DFT results

crystal, space group, method, net magnetic moment [μB per atom]
LiMgPt2, P63/mmc, DFT (PBE), 0.00
CsHBrCl, Pmmn, r2SCAN+rVV10, 0.00
LT-CoLiO2, -, r2SCAN+U, 0.00
Zr6N, R-3, DFT (r2SCAN), 0.00
M-type LuTaO4, C2/c, DFT (r2SCAN), 0.00
AgCuNa4Sb2, Amm2, r2SCAN+rVV10, 0.00
Ac4AsSe3, Pm-3m, DFT (PBEsol), 0.00
LaBr4O4Cl, P1, r2SCAN+rVV10, 0.00
Bi2AcLi3, P-3m1, DFT (r2SCAN), 0.00
GaIrTi2, Fm-3m, DFT (PBE), 0.00
CoLaGe2Si, I4mm, DFT (r2SCAN), 0.00
Ag3CsTe2, C2/m, DFT (r2SCAN), 0.00
NaMnAs, P4/nmm, DFT (r2SCAN), 0.00
PbFCl-type CaHCl, P4/nmm, hybrid DFT (HSE06), 0.00
BiTl5Ge2I12, R3, optB86b-vdW, 0.00
AlLu2, I4/mcm, r2SCAN+rVV10, 0.27
MgCN2, R-3m, DFT (r2SCAN), 0.00
TlBiI4O12, Cc, r2SCAN+rVV10, 0.00
AlAgS2, P3m1, DFT (r2SCAN), 0.00
GaInS2, R3m, r2SCAN+rVV10, 0.00
Sr(BrO3)2·H2O, C2/c, DFT (r2SCAN), 0.00
Cu3Pd2Sr, P6/mmm, DFT (PBEsol), 0.00
BaNiO3-type ZrBaSe3, -, DFT (r2SCAN), 0.00
Ca2MgPt2, Immm, DFT (r2SCAN), 0.00
AcKPo2, P-3m1, r2SCAN+rVV10, 0.00
Sc2Au, I4/mmm, DFT (LDA), 0.32
TcLiO4, Cmcm, DFT (r2SCAN), 0.00
CaHfSiO5, C2/c, DFT (r2SCAN), 0.00
PtTaTe5, Cmcm, r2SCAN+rVV10, 0.00
MgNaAs, P4/nmm, DFT (r2SCAN), 0.00
NbCr2N3, P-6m2, DFT (r2SCAN), 0.00
Zr2LiN3, Immm, DFT (r2SCAN), 0.00